Formula; Space group; Case; Theory; Remark; Result; lab value
Mn2Ir3Zn; P4/mmm; -; vdW-DF-cx; not the ground state; "density of states within about 0.2 eV of the Fermi level 0.894 states/eV per atom; spin polarisation near the Fermi level 8.35 %; largest spin moment on one atom 0.689 μB"; -
C7H6N4Te; #2; -; r2SCAN+D4; -; hole mass (harmonic mean over directions) 2.838 m_e; -
ordered Sn0.5Ge1.5C3; #44; -; GGA-PBEsol; -; density of states within about 0.2 eV of the Fermi level 0.137 states/eV per atom; -
Li2GeO3; #44; -; HSE; -; electron effective mass 0.47 m_e; -
SiO2; P6322; -3% uniaxial strain along [1-100]; MACE-MPA-0 (machine-learned potential); -; "energy relative to the unstrained cell 1.956 meV/atom; uniaxial stress, positive in tension -2.444 GPa"; -
CaK2Se2; P-3m1; +1.6% biaxial strain in the (10-10) plane, other dimensions held; GGA-PBEsol; doubtful; hole mass (harmonic mean over directions) 2.233 m_e; -
K2PdO2; Immm; -; r²SCAN; -; theoretical smallest direct gap 1.927 eV; -
Mo2W2SeTe7; #156; under uniaxial strain of -1% in the [1-100] direction; TASK; -; electron effective mass 0.72 m_e; -
Fe3Co2; P-3m1; -; BEEF-vdW; -; magnetic moment 2.27 μB/atom; -
YMn2Sn2; I4/mmm; -; PBEsol+DMFT; not the ground state; "largest lasting moment of a d shell in the paramagnet 3.560 μB; largest instantaneous moment of a d shell 3.696 μB"; -
CIN; #160; under 4 GPa pressure; rVV10; doubtful; electron effective mass 0.83 m_e; -
SnPb5S6; #12; -; WC; -; formation energy -0.61 eV/atom; -
C7H5Br2NO2; #2; under 3 GPa pressure; PBEsol+D3; doubtful; hole mass (harmonic mean over directions) 2.485 m_e; -
L1₁-ordered CuPt; -; -; LDA; -; "density of states within about 0.2 eV of the Fermi level 0.437 states/eV per atom; mean Fermi velocity 7.228 10⁵ m/s; shear modulus (Hill average) 95.60 GPa; Young's modulus (Hill average) 254.8 GPa; elastic constant C11 454.2 GPa; elastic constant C12 185.5 GPa"; -
YBi2S4Cl; #12; -; GGA-PBEsol; -; volume 23.5 Å³/atom; -
Pt8TaZr; #65; -; SCAN; -; density of states within about 0.2 eV of the Fermi level 0.949 states/eV per atom; -
Mg3Ti5; #65; -; r²SCAN; -; "lattice constant a 8.027 Å; lattice constant b 9.002 Å; lattice constant c 4.090 Å; density 3.509 g/cm³; mean distance to the nearest neighbour 2.830 Å"; -
ordered Ge0.125Si0.875; #8; (010) plane strained biaxially by +1.6%; r²SCAN; -; volume 20.9 Å³/atom; -
Ni5Cu4Ge2Sb; P3m1; -; PET-OMat-S (machine-learned potential); -; volume 12.6 Å³/atom; -
TaCrMg2N4; #10; uniaxially strained by +1.5% along [100], zero transverse strain; HSE; -; "mean distance to the nearest neighbour 2.126 Å; shortest distance from Mg to its first shell of neighbours 2.198 Å; longest distance from Mg to its first shell of neighbours 2.230 Å"; -
In2O3; Pbca; -; GW (G0W0@PBE); -; theoretical band gap 1.96 eV; In2O3 (Ia-3): band gap = 2.7 eV
ZrW2AlC4; C2/m; -; SevenNet-0 (machine-learned potential); -; formation energy -0.17 eV/atom; -
Al2Au6Ni3Ir; #156; -; r²SCAN; -; "density 13.99 g/cm³; mean distance to the nearest neighbour 2.528 Å; lattice constant a 4.142 Å; lattice constant c 12.82 Å; mean distance from the Au site to its first shell of neighbours 3.042 Å"; -
C10H12N2O4; #2; -; HSE06+D3(BJ); -; theoretical smallest direct gap 5.184 eV; -